First-principles data

At the GGA-PBE level, MoMnNi2 [No. 123] (remark: not the ground state) shows a net magnetization of 1.0 μ_B/atom.